compound; symmetry; theory; plasma frequency of the Drude term [eV]
Al₂B₆Sc; P6/mmm, hexagonal; r2SCAN, from the optical spectrum; 5.92
FeTi₄; I4/m, tetragonal; r2SCAN+rVV10, from the optical spectrum; 3.53
CaNi5; P6/mmm; r2SCAN+rVV10, from the optical spectrum; 4.50
rhombohedral Ir₃Te₈; -; r2SCAN, from the optical spectrum; 2.41
Mn2B3; Cmcm; r2SCAN, from the optical spectrum; 2.85
cubic perovskite SrNbO3; Pm-3m; r2SCAN, from the optical spectrum; 4.81
ScNiBC; P4/nmm; r2SCAN, from the optical spectrum; 2.88
Hf2NbTc3; P4/mmm; r2SCAN+rVV10, from the optical spectrum; 6.46
Dy6Ni2Sn; Immm; r2SCAN, from the optical spectrum; 1.73
SbSc₅Te₄; I4/m, tetragonal; r2SCAN, from the optical spectrum; 4.51
η2-AlCu; C2/m, monoclinic; r2SCAN, from the optical spectrum; 6.81
GeNbTe₆; C2/m, monoclinic; r2SCAN+rVV10, from the optical spectrum; 2.25
Sc3GeS2; Immm; r2SCAN+rVV10, from the optical spectrum; 4.18
AsGaSc₂; Cmcm, orthorhombic; r2SCAN, from the optical spectrum; 2.84
CuLaNiSn₂; P4/nmm, tetragonal; r2SCAN, from the optical spectrum; 4.75
Ni₄Sr₃Zn₄; I4̄3m, cubic; r2SCAN, from the optical spectrum; 3.20